Simulation summary

r2SCAN predicts that neutral interstitial H (H_i) in HfCuGaAl [Pmmm, #47] (32-atom cell) has a maximum atomic displacement in the host lattice of 0.247 Å.

r2SCAN predicts that a neutral B interstitial in ScPtZn [Cmcm] (36-atom cell) has a maximum atomic displacement in the host lattice of 0.232 Å.

PBEsol predicts that the neutral O vacancy (VO) (next to 1 Mo) in MoO3 [Pnna, #52] (32-atom cell) has a maximum atomic displacement in the host lattice of 0.775 Å.

r2SCAN predicts that a neutral Al vacancy (site 2 of 4) in In2Al4N5As [P3m1] (48-atom cell) has a maximum atomic displacement in the host lattice of 0.315 Å.

r2SCAN predicts that a neutral Xe interstitial in PdZn2F6 [P-31m] (27-atom cell) has a maximum atomic displacement in the host lattice of 3.086 Å.

PBEsol predicts that the neutral S vacancy (VS) (site 4 of 4) in Pb7S4Se3 [P1, #1] (28-atom cell) has a maximum atomic displacement in the host lattice of 0.474 Å.

PBEsol predicts that a neutral Sb interstitial (Sb_i) in RbSbTe2 [R3m, #160] (28-atom cell) has a maximum atomic displacement in the host lattice of 1.406 Å.

HSE06 gives neutral interstitial H (H_i) in RbBeCl3 [C2/m, #12] (30-atom cell) a maximum atomic displacement in the host lattice of 0.491 Å.